Calculated properties

HSE gives Ga on N's site in wurtzite GaN (P63mc) (net spin 1 μB at charge +3 and 2 μB at charge +2, in a metastable form at charge +2) (remark: one charge is never the lowest (negative U); one vibration describes it poorly; such barriers missed their lab check, and real ones can be far lower) a Marcus electron-capture barrier, q = +3 of 0.23 eV and a Marcus barrier for hole capture in charge state +2 of 0.00 eV.
transition-state theory on optB88-vdW//r²SCAN+rVV10 gives the reaction SiMe3Cl → C3H8ClSi* + H* (by C-H scission; SiMe3Cl = chlorotrimethylsilane) on bare Ru(0001) surface (1.01 nm² supercell, gas pressure 10 Pa) (remark: r2SCAN+rVV10 missed its lab check on sticking probabilities) an Arrhenius activation energy Ea with the adsorbed state as initial state, T = 250 °C of 0.57 eV, a log10 k_fwd (k_fwd in s⁻¹, adsorbed reactant) at 250 °C of 6.8, a log10 kr (reverse reaction, kr in s⁻¹) at 250 °C of 3.5 and a log10 of the probability of reaction per gas-surface collision at 250 °C of -2.6.
LAK on r²SCAN geometries predicts that a Zn atom (bonded to 4 O; 2.50 Å from the defect) at an O vacancy holding one H (charge -1; as H on metal; the missing O was bonded to 1 In and 3 Zn; nearest metals Zn at 1.5 Å, Zn at 2.0 Å, Zn at 2.1 Å, In at 2.1 Å and In at 3.5 Å) in amorphous In-Zn mixed oxide with a molar In-to-Zn ratio of 1:3 (remark: such values missed their lab check; a learned potential made the glass; it may ionize in a larger cell; metals trap two of the electrons, and in HSE06 such forms are almost never as stable as charge +1; the sign means little, as η is near 1) has a ⁶⁷Zn quadrupole coupling C_Q (eQV_zz/h) of 20.2 MHz.
LC-ωPBE-D3(BJ)/SMD//B3LYP-D4 predicts that aqueous Si–C hydrolysis by H2O in SiC or SiCO modeled as a Si(OH)3-CH(SiH3)2 cluster (neat H₂O, 3 added explicit H₂O, direct route other than the lowest-lying one located, no intermediate adduct) (remark: this method missed its lab check) has a Gibbs free energy barrier at 25 °C (largest rise from the reactants or any preceding minimum) of 165.1 kJ/mol.
rev-vdW-DF2//r²SCAN+rVV10 gives initially unpassivated iridium (111) surface with fluorine adsorbed to an areal density of 15.7 atoms/nm² (surface area of 0.76 nm² per cell) (remark: r2SCAN+rVV10 missed its lab check on level shifts) a work function of 8.67 eV and a work function change upon surface modification of 2.91 eV.
rev-vdW-DF2 gives *CCHCHCHCC → *CCCHCHCC + *H over Mo(321) a C–H distance in the transition state, breaking bond of 1.71 angstrom, a modulus of the imaginary harmonic frequency of the transition structure on a rigid slab of 1075 cm^-1, a net QTAIM charge on the adsorbate in the transition state of -2.88 e and a zero-point energy correction to the forward activation energy of -0.19 eV.
r²SCAN+rVV10 gives a Cr_Ga center in zincblende GaSb (F-43m) an unpaired electron count at charge 0 of 3, an unpaired electron count at charge -1 of 4, a Cr site-projected magnetic moment inside the PAW augmentation sphere, defect charge 0 of 3.21 μB and a Cr site-projected magnetic moment inside the PAW augmentation sphere, defect charge -1 of 3.37 μB.
ωB97X-D3(BJ) predicts that gaseous ReO2(OH)⁻ (doublet, anion of: hydroxodioxorhenium) has a vibrational zero-point energy of 0.506 eV, a harmonic wavenumber of the lowest-frequency vibration of 173 cm^-1 and a highest harmonic vibrational frequency of 3823 cm^-1.
scalar-relativistic PBE0 gives the Cr–Y pair (neutral atoms, isolated) (lowest state found, E(AB) − E(A) − E(B)) (remark: not checked against measurements) an E_int at R = 1.2 Å of 41.92 eV, an E_int at R = 1.3 Å of 25.75 eV, an E_int at R = 1.4 Å of 15.65 eV, an E_int at R = 1.5 Å of 9.266 eV, an E_int at R = 1.6 Å of 5.238 eV and an E_int at R = 1.8 Å of 1.561 eV.
r²SCAN+rVV10 predicts that AsH3 on the bare NiAl(110) surface (associative (non-dissociative) adsorption at 1.08 nm⁻²) (remark: at best metastable, as a reacted form is lower in r2SCAN+rVV10) has a net QTAIM charge of the adsorbate of 0.12 e and an adsorption-induced work function change of -0.69 eV.
HSE gives GaN (wurtzite), Fe content 25% of cation sites (cell and ions relaxed to zero stress, single Ga36Fe12N48 SQS cell) (remark: not checked against measurements; an electronic state is unsure) a cell parameter a of 3.203 angstrom and a c of 5.185 angstrom.
r²SCAN+rVV10 gives the reaction Ru(chd)(CO)3 → Ru(chd)(CO)2* + CO* (Ru(chd)(CO)3 = tricarbonyl(1,3-cyclohexadiene)ruthenium) on bare Pt(111) surface (A = 1.07 nm² per cell) (remark: this method missed its lab check on barriers; a lower path may exist; its electronic state is in doubt) an ETS − E(separated reactants) of -3.30 eV.
PBE0-D3(BJ)//ωB97X-D3(BJ) predicts that the gas-phase dissociative ionization e⁻ + hfac → CF3C(O)CHCO + CF3⁺ + 2 e⁻ (parent molecule: the neutral radical of the hexafluoroacetylacetonato ligand) (remark: not checked against measurements) has a thermochemical threshold at 0 K of 10.00 eV.
PBEsol ΔSCF on r²SCAN+rVV10 geometries gives a C atom (in C3H9Si; bonded to 3 H and Si; one of 3 alike) of reacted SiHMe3 (split into C3H9Si (on N) and H (on Ta)) on TaN(100) (cubic, clean, distorted) (surface coverage 0.65 nm⁻²) (remark: not checked against measurements; the thin slab distorts; the surface is metastable, as it has a lower form; the slab is probably too thin, so it may be 0.4 eV off; other products may be lower) a core-level C 1s binding-energy shift (relative to C bonded to 3 H and Si in gaseous SiHMe3, after adding the adsorbate-free surface's work function) of -1.59 eV.
PBE0-D3(BJ)//ωB97X-D3(BJ) gives the formation of the CClI2⁺/Br⁻ ion pair in electron collisions with free CClBrI2 molecules (remark: not checked against measurements) a thermochemical threshold at 0 K of 6.49 eV.
ωB97M-V/SMD//B3LYP-D4 predicts that the second transition state in the aqueous cleavage of the Hf-O bond of Hf(OH)3-OHf(OH)3 (a cluster model of HfO2) by two HF (3 further explicit waters, etchant at 1 mol/L, its parts already together, a path on which the metal first binds the new group; at this point: Hf-F forms and 2 H transfers) has a Wiberg index of the scissile Hf–O bond to the leaving group of 0.45, an IAO-derived charge of the hafnium center of 1.84 e, an IAO-derived partial atomic charge on the O being displaced of -0.82 e and a Wiberg bond index of the forming Hf–F bond of 0.04.
HSE06 on r²SCAN geometries predicts that an O atom (bonded to 3 In and 1 Ga at 1.89 to 2.37 Å) in amorphous 3:1:2 indium-gallium-zinc oxide (defect-free quenched configuration #2) (remark: such values missed their lab check; a learned potential made the glass; the sign means little, as η is near 1) has a ¹⁷O quadrupole coupling constant (C_Q) of 2.40 MHz.
optB88-vdW//rev-vdW-DF2 gives *AlH2F → *AlHF + *H over Rh(111) (remark: the same calculation in rev-vdW-DF2 missed its lab check) an Ea,app (from the gas-phase reactant) of -3.39 eV.
optB88-vdW//rev-vdW-DF2 predicts that CH3I* → CH3* + I* on the Si-terminated CoSi2(111) surface (remark: not checked against measurements) has a reaction energy at infinite separation of the adsorbed species of -1.51 eV.
optB88-vdW//rev-vdW-DF2 gives AlHCl adsorbate on the aluminum-terminated (001) face of θ-CuAl2 (remark: the same calculation in rev-vdW-DF2 missed its lab check) a formation energy using bulk aluminum and the gas-phase HCl molecule as references of -1.96 eV.
HSE gives the (211) twin boundary of monoclinic HfO2 (remark: not checked against measurements; may depend on the cell's size) a grain boundary energy per unit area of 1.634 J m-2.
DD-PBE0 on HSE06 geometries gives the O_N-V_N associate in sinoite (Si2N2O) (q = +1, S = 1/2, approximately C1 symmetry) (remark: this charge is never the stable one) a net spin magnetization summed over all N sites of 0.16 electrons, a net spin magnetization summed over all O sites of 0.14 electrons and a net spin magnetization summed over all Si sites of 0.71 electrons.
rev-vdW-DF2 gives Al(N(CH3)2)(acac) adsorbed on Al/Rh-terminated RhAl(110) (acac: acetylacetonate) a net atoms-in-molecules (AIM) charge of the adsorbate of 0.49 e, an adsorbate-induced work function change, one adsorbate per 1.77 nm² of -0.96 eV and a highest harmonic vibrational frequency of the adsorbate of 3119 cm^-1.
r²SCAN predicts that self-trapped holes (a peroxide at charge +2) in amorphous In-Zn oxide (In:Zn = 1:2) (on atoms within a few Å of an O site at the top of the valence band, originally bonded to Zn at 1.89 Å, Zn at 2.00 Å, In at 2.17 Å, In at 2.51 Å, Fermi level at the conduction band minimum, against the perfect film) (remark: a learned potential made the glass; not checked against measurements, and a related check on crystals missed; one site in one model; includes a lasting rearrangement of the glass; the holes would rather be in the valence band) has a formation energy at charge +2 of 2.41 eV.
optB88-vdW//r²SCAN+rVV10 predicts that the reaction O-H* + MoO2Cl2 → O-MoO2Cl* + HCl at a full inhibitor layer of 1,3-diisopropylimidazol-2-ylidene (bound by IiPr + H* → C9H17N2*; 0.7 per nm²) on amorphous SiO2 film surface with an areal OH density of 4.1/nm² (A = 1.45 nm² per cell) (remark: not checked against measurements; one patch of a glass that a learned potential made; the slab has a lower form) has a reaction energy including product desorption, relative to the separated reactants of -0.81 eV.
r²SCAN+rVV10 predicts that a vacuum-separated ZrO2 (201) slab containing 8 cation planes and constructed from the antipolar orthorhombic structure (space group Pbca) (hkl relative to a 10.1 Å × 5.3 Å × 5.1 Å cell, unpassivated) (remark: not checked against measurements) has a σ_surf along the 5.26 Å cell vector (tension-positive convention) of -0.91 N/m, a surface stress component perpendicular to the 5.26 Å axis (positive in tension) of 6.96 N/m and a shear surface stress along the 5.26 Å cell edge (absolute value) of 0.00 N/m.
PBE0-D3(BJ)/SMD//B3LYP-D4 gives HF2⁻-induced Si–Si bond breaking in water at a Si(OH)2-Si edge position of the H-passivated Si10 cage mimicking Si(100) (explicit solvation by 3 further H2O, 1 mol dm⁻³ etchant, by an associative mechanism) (remark: this method missed its lab check) a ΔG of the product complex vs. separated reactants (25 °C) of -56.7 kJ/mol.
HSE06-D3//r²SCAN+rVV10 gives SiH2(NEt2)2 adsorbed on bare bixbyite Y2O3(111) (associative (non-dissociative) adsorption at 0.52 nm⁻²) (remark: not checked against measurements) an adsorption energy E_ads (negative = exothermic) of -2.70 eV.
LDA on r²SCAN+rVV10 geometries predicts that a vacancy of Al paired with O in place of N at the 180° domain wall on (21-30) in wurtzite AlN (an IDB* with a kink every 2½ cells, whose step moves those kinks, charge -2, defect at (0.333, 0.667, 0) and (-0.333, 0.333, 0) of the non-polar parent's cell, one defect per 82 Å² of wall) (remark: not checked against measurements; uncorrected for its images' field, which can attract the wall) has a binding energy between defect and domain wall, Eb > 0 for attraction of 0.589 eV and a magnitude of ΔE between the domains on either side of the wall of 0.000 eV.
transition-state theory on r²SCAN+rVV10 gives the reaction [CHO2]* + MoCl5 → Cl* + [CHO2]MoCl4 at a full inhibitor layer of HCOOH (bound by HCOOH + NH2* → CHO2* + NH3; 4.3 per nm²) on amorphous Si3N4 with 4.3×10¹⁴ cm⁻² NH2 and 4.3×10¹⁴ cm⁻² NH (1.16 nm² supercell, gas pressure 10 Pa) (remark: not checked against measurements; its edge-sharing tetrahedra may be unusually reactive; one patch of a glass that a learned potential made; the slab has a lower form; with estimated vibrations) a log10(ν / s⁻¹) of the reaction out of the adsorbed state at 400 °C of 13.2 and a log10 k_fwd (k_fwd in s⁻¹, adsorbed reactant) at 400 °C of -4.0.
GGA-PBEsol gives magnesium-doped HfO2 in the polar Pca2_1 phase, Mg on 3.12% of cation sites with compensating V_O on 1.56% of O sites (biaxially strained (-1%) (001) film, single Hf31MgO63 SQS, coherent polarization reversal, O-crossing path through Pbcm (cation planes traversed)) (remark: the same calculation in r2SCAN+rVV10 missed its lab check; real films switch at far lower fields) a forward-switching intrinsic Ec, from the steepest gradient of the energy–polarization path of 19.6 MV/cm and a backward intrinsic coercive field (maximum-slope estimate from the switching path) of 19.7 MV/cm.
r²SCAN-D4//ωB97X-D3(BJ) predicts that the fragmentation of an isolated SiH2(OSiH3) molecule into SiH2⁻ and SiH3O upon electron attachment (remark: not checked against measurements) has a thermochemical threshold at 0 K of 3.23 eV.